DFT results

[r²SCAN+D3(BJ)+SOC] Nb2ZnCl6 (C2/m): volume = 21 Å³ per atom
[GGA-PBEsol] orthorhombic MnFeIrSn (Pmmm): magnetic moment = 1.4 μB per atom
[AM05] Nb3CrC4 (Pm-3m): magnetic moment = 0.3 μB per atom
[r²SCAN] tetragonal Cd3IrAu2 (P4/mmm): volume = 18 Å³ per atom
[r²SCAN] monoclinic In4Al3P6Sb (Cm): lattice constant a = 13.56 Å, length of lattice vector b = 4.114 Å, c lattice constant = 12.35 Å, ρ_calc = 4.109 g/cm3, average nearest-neighbor distance ⟨dNN⟩ = 2.443 Å, ∠(a, c) of the conventional cell = 95.92 deg
[HSE] hexagonal RbCuTe (P6_3/mmc): calculated Eg = 1.5 eV
[PBEsol+DMFT] tetragonal Cs2KMoBrF5 (I4mm), (001)-plane biaxial strain: -3%: maximum dynamically screened moment of a d shell in the paramagnetic state = 2.864 μB, largest instantaneous d-electron local moment = 2.972 μB
[r²SCAN] orthorhombic CaLaAuCu (Amm2): ΔHf = -0.5 eV per atom
[GGA-PBEsol] MgPb4S5 (R3m): hole eff. mass (directional harmonic avg.) = 0.857 m₀
[GGA-PBEsol] LaLu3Se4F4 (Imm2): εs = 24
[GGA-PBEsol] tetragonal BaY2O2 (I4/mmm): volume = 28 Å³ per atom
[vdW-DF3-opt1] cubic Ru4Al3Ge (Im-3m): volume = 13 Å³ per atom